Crystal; Space group; Case; Functional; Result
colquiriite-type CrCaLiF6; -; element: Li; r2SCAN; "mean binding energy of the Li 5.19 eV per atom; mean voltage for removing all the Li 5.19 V; swelling with the Li, against the emptied crystal -0.5 %; energy above rivals with all the Li removed 5 meV per atom; specific energy as a cathode for Li 653 Wh/kg"
PtLaP; P-6m2; -; PBEsol; net magnetic moment 0.00 μB per atom
TiH; P-3m1; -; r2SCAN; "density 4.18 g/cm³; energy above competing phases 57 meV/atom; cohesive energy 3.87 eV/atom; states at Fermi level 0.76 per eV per atom"
Ru3Pu5; I4/mcm; -; PBE; net magnetic moment 3.16 μB per atom